rev-vdW-DF2//r2SCAN+rVV10 run on CHF3 on a Si(100)-(2×1) slab whose dimer atoms each carry one F, coverage 0.85 per nm², intact (remark: not checked against measurements) finished: adsorption energy, negative when adsorption is favourable = -0.24 eV
ωB97M-V//r2SCAN+rVV10 run on acetylacetone (enol) adsorbed on bare β-Si3N4(0001), coverage 0.67 per nm², intact (remark: not checked against measurements; the surface is metastable, as it has a lower form; at best metastable, as a reacted form is lower in r2SCAN+rVV10) finished: adsorption energy, negative when adsorption is favourable = -4.12 eV
rev-vdW-DF2 run on HI on Co(0001) (remark: this method missed its lab check) finished: surface binding energy of the adsorbate, Eb (negative if bound) = -0.60 eV
optB88-vdW//rev-vdW-DF2 run on Ru(acac)3(ads) on Ru(0001) at a precoverage of 15.7 Si nm⁻², 1.59 nm² cell, acac: acetylacetonate (remark: the same calculation in rev-vdW-DF2 missed its lab check on clean surfaces; the search may have missed a lower arrangement of the layer) finished: surface binding energy of the adsorbate, Eb (negative if bound) = -1.24 eV